polar o-phase (Pca21) ZrO$_2$ (111) film with 5 layers of metal ions and vacuum on both sides, polar axis c, with 3 HCl taken up on each face per 46 Å² cell | r2SCAN+rVV10 (remark: not checked against measurements; it may have no barrier to the lower form; only metastable) | mean bond length ⟨d⟩ between H$_2$O and its 1 cation neighbour on the face with positive bound charge 2.30 Å | avg. Bader partial charge of H$_2$O (bound to 1 cation, positive polar surface) 0.01 e
α-cristobalite SiO$_2$(101) with single silanols (one OH per surface Si) at 4.9 per nm², reaction O-AlMe(OiPr)* + NH3 → O-Al(NH2)(OiPr)* + CH4 (co-reactant's ligand exchange; following O-H* + AlMe2(OiPr) → O-AlMe(OiPr)* + CH4; the grafted Al is bonded to one O and one OH of the surface), 1.63 nm² cell | r2SCAN+rVV10 | formed Al-N bond length in the final state (FS) 1.83 Å
P_Si substitutional defect at the Σ5 (310)[001] symmetric tilt GB in NiSi$_2$ (fluorite), substituting for Si 0.9 Å from the boundary plane, one solute atom per 0.92 nm² | r2SCAN (remark: not checked against measurements) | impurity segregation energy with respect to a substitutional lattice site in bulk NiSi$_2$ (negative if bound) -0.51 eV
a free-standing (-111) film of 5 cation layers cut from monoclinic (P21/c) HfO2, with 1 NH3 taken up on each face per 44 Å² cell | PBEsol on r2SCAN+rVV10 geometries (remark: not checked against measurements) | surface energy σ (mean of both faces, relative to the crystal and free NH3 at 0 K) 0.73 J/m2 | ΔE vs. bulk m-phase (P21/c) and free NH$_3$ at 0 K 198.0 meV per cation | E$_{ads}$ per NH$_3$ on the clean slab (negative if exothermic) -1.224 eV
Ti2N in P42/mnm, interstitial H, under 1 bar of H2, if no compound forms | r2SCAN (remark: not checked against measurements; beyond the dilute limit, so only a formal value) | log10 of the hydrogen solubility (atoms per host atom) at 100 °C 2.5 | log10 of the hydrogen solubility (atoms per host atom) at 400 °C -0.2 | log10 of the hydrogen solubility (atoms per host atom) at 800 °C -1.5
reaction Cu(hfac)2(g) + 2 Al(C2H5)3(g) → CuAl2(s) + 3/2 CF3CHCHC(CF3)O(g) + 6 C2H4(g) + HCHO(g) + 3/2 CO(g) + 3 HF(g), hfac: hexafluoroacetylacetonate | rev-vdW-DF2 (remark: this method missed its lab check, putting depositions too far uphill) | electronic reaction energy ΔE$_r$ 5.14 eV | reaction free energy at 200 °C with each gas at 1 bar -2.69 eV | reaction free energy at 300 °C with each gas at 1 bar -4.18 eV | reaction free energy at 400 °C with each gas at 1 bar -5.65 eV
clean (111) facet of Pt, tetrakis(dimethylamido)hafnium adsorbed on a full inhibitor layer of aniline (bound by aniline → aniline*; 1.8 per nm²), less one molecule per cell,, 1.67 nm² cell | r2SCAN+rVV10 (remark: not checked against measurements) | adsorption energy of the intact molecule, negative when bound -2.73 eV
α-Al$_2$O$_3$, complex formed by Si replacing Al and H in an interstitial position, charge -1, spin 1/2, about C3 symmetry, nucleus: O with 4 Al at 1.85 to 1.98 Å, 3.94 Å from the atom with the most spin, mean of 3 alike | r2SCAN on HSE06 geometries | ¹⁷O nuclear quadrupole coupling e²Qq/h 2.22 MHz | net unpaired spin inside the atomic Voronoi polyhedron 0.003 electrons
cleavage of the Ge–H bond in the germanium cluster model GeH(GeH$_3$)$_2$–H by NH$_3$ in aqueous solution, 3 further explicit waters, etchant at 1 mol/L, an alternative to the lowest path found, direct path with no adduct | LC-ωPBE-D3(BJ)/SMD//B3LYP-D4 (remark: this method missed its lab check; ωB97M-V's barriers for Ge and SiGe are far above those from measured etch rates) | maximum Gibbs energy rise from the reactants or any minimum to a later transition state at 25 °C 175.1 kJ/mol
LaZn2 in Imma, r2SCAN structure, axes a < c < b | r2SCAN | product of bulk resistivity and electron mean free path for current along a, with constant mean free path 13.9 ×10⁻¹⁶ Ω m² | b-axis ρ₀λ figure of merit in the constant-mean-free-path approximation 12.9 ×10⁻¹⁶ Ω m² | (ρ₀λ)_c, constant mean free path 15.3 ×10⁻¹⁶ Ω m² | ρ×λ figure of merit (constant mean free path, from the isotropic average of the conductivity tensor) 14.0 ×10⁻¹⁶ Ω m²
W in #229, freestanding 0.67 nm (110) film, 3 atomic layers, with 7 F atoms/nm² adsorbed in an ordered layer on the top face | RPBE on rescaled r2SCAN geometries (remark: this method missed its lab check on elements' work functions) | (Φ$_{top}$ + Φ$_{bottom}$)/2 4.93 eV
pseudomorphic Ir/TiN(111) with a clean, Ti-terminated substrate, 1 monolayer | r2SCAN+rVV10 (remark: the slab's magnetism may be an artefact) | workfunction 4.47 eV | d$_{min}$(first layer–Ti_sub) 2.56 Å | Bader partial charge per atom in the first layer -0.78 e | absolute Hirshfeld spin moment per atom of the top layer 0.00 μB | d-band center (ε$_d$) of the topmost layer relative to E$_F$ -1.89 eV
melt-quenched amorphous InGaZnO$_4$ (quench rate 270 K/ps), O atom (of a hydroxyl; neighbours Zn at 2.05 Å (which has 4 O), In at 2.22 Å (5 O), In at 2.25 Å (6 O); H at 0.966 Å; 0.97 Å from the defect) at interstitial H (charge +1; as a hydroxyl; nearest metals Zn at 2.5 Å, In at 2.8 Å, In at 2.8 Å, Ga at 3.0 Å and In at 3.1 Å) | r2SCAN (remark: such values missed their lab check; a learned potential made the glass) | nuclear quadrupole coupling constant C_Q of ¹⁷O -6.40 MHz | EFG asymmetry parameter η 0.26
an O vacancy near the interface of SiO2 on Si3N4, 2.7 Å into the amorphous SiO2 from interface 1, at a site bonded to 2 Si | HSE06 (remark: one site in one model; this method missed its lab check) | +1/0 CTL referenced to the VBM of amorphous SiO$_2$ 3.51 eV | (+1/0) charge transition level below the CBM of amorphous SiO$_2$ 3.96 eV | 0/-1 CTL referenced to the VBM of amorphous Si$_3$N$_4$ 3.75 eV | (0/-1) charge transition level below the CBM of amorphous Si$_3$N$_4$ 0.69 eV | 0/-1 CTL referenced to the VBM of amorphous SiO$_2$ 6.16 eV | (0/-1) charge transition level below the CBM of amorphous SiO$_2$ 1.31 eV
ferroelectric LiNbO3 in R3c, B on O's site | HSE06 | shortest B–O separation, defect charge +5 1.48 Å | displacement of B from the lattice site in charge state +5 2.24 Å | shortest B–O separation, defect charge +3 1.36 Å | displacement of B from the lattice site in charge state +3 1.71 Å | shortest B–O separation, defect charge +2 1.36 Å | displacement of B from the lattice site in charge state +2 1.70 Å
aqueous cleavage of the Si-O bond of Si(OH)3-OB(OH)3⁻ (a cluster model of borosilicate glass) by F⁻, 3 further explicit waters, etchant at 1 mol/L, associative path | ωB97M-V/SMD//B3LYP-D4 (remark: this method missed its lab check; continuum solvation is poor at so high a charge) | electronic energy of the product complex relative to the isolated reactants -37.6 kJ/mol
hafnon (HfSiO$_4$), complex formed by P replacing Si and H in an interstitial position, charge -2, C1 symmetry, local vibrational mode: the 2nd highest of 2, a bend or wag of H across its bonds to Si and Si | r2SCAN (remark: the structure may be metastable in r2SCAN) | kinetic energy distribution (KED) fraction for the H atom in the defect 0.96 | vibration angle of the defect's H atom with respect to the c-axis 25 °
W(110) (bare) against a-Si$_3$N$_4$ terminated by NH$_2$ at 4.3 per nm² and NH at 4.3 per nm², initial uptake of MoF6 after the inhibitor acetic acid (100 Pa; a layer with a one-molecule gap in each cell wherever it stays), precursor at 10 Pa | transition-state theory on rev-vdW-DF2//r2SCAN+rVV10 (no better than guessing on published processes) (remark: this method missed its lab check on sticking probabilities; first steps on ideal surfaces, not a film's selectivity; one patch of a glass that a learned potential made; the limits are for a further step that takes 1 s or no time; the slab has a lower form; this approach missed its lab check on selectivity; uptake on W(110) is rough) | lower limit of log10 r$_{uptake}$(W(110)) − log10 r$_{uptake}$(Si$_3$N$_4$) at 250 °C 2.2 | lower limit of log10 r$_{uptake}$(W(110)) − log10 r$_{uptake}$(Si$_3$N$_4$) at 400 °C 1.1 | upper bound on log10 of the uptake-rate ratio, W(110) to Si$_3$N$_4$, at 250 °C 9.1 | upper bound on log10 of the uptake-rate ratio, W(110) to Si$_3$N$_4$, at 400 °C 4.9
Ag$_3$O in #162, r2SCAN structure | r2SCAN + Boltzmann transport with a constant mean free path (remark: this method missed its lab check; it has a gap, or nearly one, in some functional, so may be no metal; a component's sign depends on the scattering that is assumed; the bands' parts of the mean Hall coefficient nearly cancel, so unequal scattering could change even its sign) | ordinary R$_H$ (B ∥ a, B → 0, 295 K) -17.2 ×10⁻¹⁰ m³/C | ordinary part of the weak-field Hall coefficient at 295 K for H//c (R$_H$ < 0 if electron-like) 29.8 ×10⁻¹⁰ m³/C | low-field ordinary Hall constant at 295 K, averaged over field directions (positive if hole-like) -1.52 ×10⁻¹⁰ m³/C
the gas-phase dissociative electron attachment e⁻ + Ni(OMe)2 → Ni(OMe)⁻ + OCH3 | r2SCAN-D4//ωB97X-D3(BJ) (remark: not checked against measurements; a ground state's spin is unsure) | thermodynamic threshold (T = 0 K) 2.60 eV
one Ca atom on free-standing monolayer h-BN with a single N vacancy | rev-vdW-DF2 on r2SCAN+rVV10 geometries (remark: not checked against measurements) | out-of-plane diffusion barrier across the sheet from the top side, from the landing site 3.66 eV | bottom-to-top penetration barrier (E$_b$) from the as-landed adsorbed state 3.66 eV
aqueous-phase breaking of the Ge-H bond of Ge(OH)$_3$-H by the F⁻ ion, 3 further explicit waters, etchant at 1 mol/L, associative path | ωB97M-V/SMD//B3LYP-D4 (remark: this method missed its lab check) | reactant complex (RC) electronic energy relative to infinitely separated reactants -59.0 kJ/mol | electronic energy of the first transition state (Ge-F bond formation) relative to the separated reactants -41.1 kJ/mol | electronic energy of the first intermediate (adduct) relative to the separated reactants -49.8 kJ/mol | ΔE$_{elec}$ of the Ge–H bond-breaking transition state TS2 vs. separated reactants 87.7 kJ/mol | electronic energy change from the isolated reactants to the second intermediate (bond cleaved, center bearing a new group) 77.9 kJ/mol | electronic energy of the third transition state (2 hydrogen transfers) with respect to the isolated reactants 95.4 kJ/mol
HCN adsorbed on Rh(111) | RPBE//rev-vdW-DF2 (remark: the same calculation in rev-vdW-DF2 missed its lab check on binding energies) | ΔG of adsorption at 200 °C and a pressure of 10 Pa, harmonic adsorbate model 0.43 eV | ΔG of adsorption at 300 °C and a pressure of 10 Pa, harmonic adsorbate model 0.69 eV | ΔG of adsorption at 400 °C and a pressure of 10 Pa, harmonic adsorbate model 0.94 eV
Mo(OH)(a) → MoO(a) + H(a) on the Si-terminated (112) face of the tetragonal polymorph of MoSi$_2$ | optB88-vdW//rev-vdW-DF2 (remark: the same calculation in rev-vdW-DF2 missed its lab check) | intrinsic activation energy of the surface step, from the adsorbed reactant 1.35 eV
diamond cubic Si, complex formed by N on a lattice site and C in an interstitial position, in its lowest form at each charge | HSE06 | relaxation volume ΔV$_{rel}$ of the -1 charge state, Fermi energy at the valence band edge -23.1 Å³ | ΔV$_{rel}$ (q = -1, E$_F$ = E$_C$) -20.2 Å³ | lower bound over defect orientations of the formation energy change per unit tensile biaxial strain in the (001) plane, charge -1, Fermi level at VBM 79 meV/% | biaxial strain coefficient of the defect formation energy ((001) plane, tensile positive), highest value over all orientations, charge state -1, Fermi energy at the valence-band edge 353 meV/% | lowest slope of formation energy vs. tensile strain among defect orientations, uniaxial stress along [110], charge -1, Fermi level at the valence band maximum 18 meV/% | maximum strain derivative of the defect formation energy over orientations, uniaxial tension along [110], charge state -1, Fermi level at the VBM 222 meV/%
gas-phase dissociation TaCl3(NEtMe)⁺ → TaCl3⁺ + NEtMe | ωB97M-V//ωB97X-D3(BJ) (remark: not checked against measurements) | dissociation energy at 0 K 4.98 eV
the aqueous equilibrium [Hf(OH)4(H2O)2] + NCS⁻ + H⁺ ⇌ [Hf(NCS)(OH)3(H2O)2] + H2O, ligand, in any protonation state: thiocyanate | ωB97M-V/SMD//B3LYP-D4 with no outer waters and a literature proton hydration energy (remark: not checked against measurements, and ωB97M-V/SMD's mean absolute error on binding constants is 8.1 log units) | logarithm of the equilibrium constant (log_10 K) at 25 °C 8.0 | standard free energy of reaction (ΔG°_r, 25 °C) -45.4 kJ/mol
Ge in place of one Ta atom 4.6 Å below the Ta(110) surface | rev-vdW-DF2 (remark: this method missed its lab check on pure metals) | E$_f$(Ge_Ta) with respect to solid Ge and Ta -0.36 eV
bare Ru(0001) versus amorphous SiO2 with 4.1 OH per nm², initial uptake of triethylaluminium after the inhibitor aniline (100 Pa; a full layer wherever it stays), precursor at 10 Pa | transition-state theory on optB88-vdW//r2SCAN+rVV10 (no better than guessing on published processes) (remark: r2SCAN+rVV10 missed its lab check on sticking probabilities; first steps on ideal surfaces, not a film's selectivity; one patch of a glass that a learned potential made; the slab has a lower form; this approach missed its lab check on selectivity; uptake on Ru(0001) is rough) | log10 of the Ru(0001)/SiO$_2$ uptake rate ratio at 150 °C 0.0 | log10 of the Ru(0001)/SiO$_2$ uptake rate ratio at 250 °C -0.1 | log10 of the Ru(0001)/SiO$_2$ uptake rate ratio at 350 °C -0.8
gallium-doped ZrO$_2$, monoclinic P21/c polymorph, 6.25% cation-site substitution, 1.56% of O sites vacant as compensation, clamped to the polar phase's (001) plane at +1% biaxial strain, in its own lowest orientation, one quasi-random Zr30Ga2O63 cell | r2SCAN+rVV10 (remark: not checked against measurements) | mean static relative permittivity at constant strain 19.2 | static permittivity normal to the film at fixed strain, with its long axis in the film's plane and its twofold axis in the film's plane 21.9 | mean optical dielectric constant 4.79 | smallest principal component of the clamped static dielectric tensor 16.2 | median principal value of the static relative permittivity tensor, constant strain 19.4 | highest principal static relative permittivity at constant strain 22.1
clean (0001) facet of Ru, reaction CCTBA → Co2(CO)5(C6H10)* + CO* (CCTBA = dicobalt hexacarbonyl tert-butylacetylene), 1.01 nm² cell | optB88-vdW//r2SCAN+rVV10 (remark: not checked against measurements; other bonds change too) | annealed-surface reaction energy, separated reactants to adsorbed products -6.32 eV
an O vacancy near the interface of Al2O3 on Ge(001), 3.4 Å into the amorphous Al2O3 from interface 2, the lower (001) face of Ge against Al2O3, at a site bonded to 3 Al | HSE06 (remark: one site in one model; one charge is only metastable; a nearby site is lower; a lower state of another sort isn't counted; includes a wider rearrangement of the stack; not converged with the cell's size; a lower structure may be missing; this method missed its lab check) | +2/0 CTL referenced to the VBM of amorphous Al$_2$O$_3$ 3.22 eV | (+2/0) charge transition level below the CBM of amorphous Al$_2$O$_3$ 2.22 eV